Computed values

hexagonal MnFe₃ [P6̄m2] by DFT (r2SCAN) (remark: doubtful: it includes the strain energy of another functional's geometry) → ΔE relative to P2/m 408.8 meV per atom
tetragonal Fe₃Pt [P4/mmm] by DFT (r2SCAN) (remark: doubtful: it includes the strain energy of another functional's geometry) → ΔE relative to P2/m -20.48 meV per atom